DFT results

Formula & Symmetry & Case & Method & Remark & Result \\
\hline
Hf6PtAl2 & P-62m, #189 & Cd-for-Al substitution (Cd_{Al}), 1 in 6 & r²SCAN-L & - & N(E) within ~0.4 eV of EF 0.902 states/eV per atom \\
Ir8Al & I4/mmm, #139 & (001)-oriented surface, 3.8 Å film & DFT-r2SCAN & - & N(E) within ~0.2 eV of EF 1.476 states/eV per atom \\
ScIrAl2 & Cmcm, #63 & - & DFT-PBEsol & - & lowest zone-center optical phonon frequency (negative if imaginary) 97.44 cm^-1 \\
scandium(III) telluride & P-1, #2 & neutral interstitial Cu atom (Cu_{i}), 30-atom cell, Te-rich & DFT-HSE06 & doubtful: it includes the strain energy of another functional's geometry & E_f 0.66 eV \\